With DD-r2SCAN, we obtain for Rh_Si in 4H-silicon carbide in P6_3mc, No. 186 (lowest-energy structure taken separately for each charge) (remark: not checked against measurements) a transition level above valence band (0/-1) of 2.35 eV, a pressure coefficient of the transition level's height above the valence band (0/-1) of 8 meV/GPa and a pressure coefficient of the transition level's depth below the conduction band (0/-1) of -5 meV/GPa.
Calculations on N_O in low quartz (silica) (lowest-energy structure taken separately for each charge) with r²SCAN (remark: not checked against measurements) yield a transition level above valence band (+1/0) of 0.53 eV, a pressure coefficient of the transition level's height above the valence band (+1/0) of -3 meV/GPa and a pressure coefficient of the transition level's depth below the conduction band (+1/0) of 96 meV/GPa.
With DD-RSH-CAM + a hydrogenic model with r2SCAN's band mass, we obtain for C_Ga in β-gallium oxide in C2/m, No. 12 (at the 4i position with 4 O nearest neighbours at 1.85 Å on average) (remark: the host's gap may be too wide; this method missed its lab check) a transition level above valence band (+1/0) of 5.72 eV and a transition level below conduction band (+1/0) of 0.03 eV.
With DD-RSH-CAM, we obtain for H_S in rhombohedral molybdenum disulfide (substitutional site 3a, coordination number 3 with Mo ligands, mean bond length at the site 2.40 Å) (remark: this method missed its lab check) a transition level above valence band (+1/0) of 0.12 eV, a transition level below conduction band (+1/0) of 1.26 eV, a transition level above valence band (0/-1) of 0.60 eV and a transition level below conduction band (0/-1) of 0.78 eV.